Formula	Symmetry	System	Theory	Remark	Result
Sc3H2FBr3I3	Cm	-	SevenNet-l3i5+D3(BJ) (machine-learned potential)	-	V/N 22 Å^3/atom
Ba₄SrTe₅	R-3m, no. 166	+3.6% uniaxial strain along [0001]	SevenNet-0 (machine-learned potential)	-	V/N 43 Å^3/atom
MgHgZn₂Se₄	P3m1, no. 156	-	PET-OMat-S (machine-learned potential)	-	bulk modulus B 48 GPa
Cs₄TlICl₄	I4/m, no. 87	-	LDA	doubtful: it includes the strain energy of another functional's geometry	mixing energy relative to Cs₄TlCl₅ and Cs₄TlI₅ in the I4 structure 12.55 meV/atom